At the r²SCAN level, intermetallic V5Ru2 (#12) shows a reflectance (λ = 450 nm) of 61 %, a reflectance (λ = 550 nm) of 59 %, a reflectance (λ = 633 nm) of 60 % and a reflectance (λ = 650 nm) of 60 %.

According to r2SCAN+rVV10, Y2P (R-3m) has a hyperbolic window width of 0.26 eV and a ⟨ε2^inter⟩ (800–2500 nm) of 18.

According to r2SCAN+U+rVV10, Co(OH)F (R3m) has an average volume of cobalt atoms by Bader partitioning of 9.7 Å3, an average volume of oxygen atoms by Bader partitioning of 14.6 Å3, an average volume of hydrogen atoms by Bader partitioning of 1.8 Å3 and an average volume of fluorine atoms by Bader partitioning of 14.5 Å3.

According to r²SCAN, Y2Cr2Ge2C (#12) has a normalized first moment of the occupied Ge 4p projected density of states about EF of -3.02 eV, a n(C 2p) per atom summed over filled states of 3.3 and a normalized first moment of the occupied C 2p projected density of states about EF of -3.38 eV.

According to r²SCAN, intermetallic Mg2In9Bi (#123) has a n(In 5s) per atom summed over filled states of 1.3, a normalized first moment of the occupied In 5s projected density of states about EF of -4.78 eV, a n(In 5p) per atom summed over filled states of 2.0, a normalized first moment of the occupied In 5p projected density of states about EF of -3.46 eV, a n(Bi 6s) per atom summed over filled states of 1.8 and a normalized first moment of the occupied Bi 6s projected density of states about EF of -10.70 eV.

At the r2SCAN+rVV10 level, Ba2H2Se (#164) shows a conduction-band effective mass of 0.69 m_e.

According to r2SCAN+rVV10, CdInPS (#160) has a G-modulus of 25.1 GPa, a modulus of elasticity of 66.8 GPa, a Poisson's ratio of 0.33, a crystallographic density Dx of 4.77 g/cm3, a bulk modulus (K) of 66.5 GPa and a Ranganathan–Ostoja-Starzewski anisotropy index of 0.96.

At the r2SCAN+U+rVV10 level, MnHCl4 (#15) shows a mh* at 2° from [10−1] of 3.2 m_e and a mh* at 2° from [101] of 40 m_e.